DFT results

Ta₂AlRh₅ [Fmm2, #42], close pair / r2SCAN / density of states within about 0.4 eV of the Fermi level 0.365 states/eV per atom / interaction energy of the pair (negative for attraction) 0.679 eV
Y3Cu2Ga9 [C2/m], Cd substituting for Ga (6-fold site), 1 in 18 / PBEsol / density of states within about 0.4 eV of the Fermi level 0.324 states/eV per atom
Sc4CN [C2/m], neutral Sc vacancy (next to 2 C and 1 N), 36-atom cell / r2SCAN / density of states within about 0.4 eV of the Fermi level 0.621 states/eV per atom
TiTa₂V₃C₃ [P3m1, #156] / HSE06 / density of states within about 0.4 eV of the Fermi level 0.374 states/eV per atom
Zr₃Ta₅C₈ [C2/m, #12], neutral zirconium vacancy (site 2 of 2), 48-atom cell / HISS / density of states within about 0.4 eV of the Fermi level 0.197 states/eV per atom
Hf₃Fe₂Ni [P4/mmm, #123] / LAK / density of states within about 0.4 eV of the Fermi level 0.630 states/eV per atom
tetragonal FeSi₂, rhenium on the silicon site, 1 in 16 / PBEsol / density of states within about 0.4 eV of the Fermi level 0.483 states/eV per atom
TaNb₁₄Rh [P4/mmm, #123] / r2SCAN+rVV10 / density of states within about 0.4 eV of the Fermi level 1.100 states/eV per atom